First-principles data

wurtzite-derived BeCN2, H interstitial (H_i) by DFT-r2SCAN => volume that one added H atom takes up 6.7 Å³, change of the cell's net moment with one H atom added 1 μB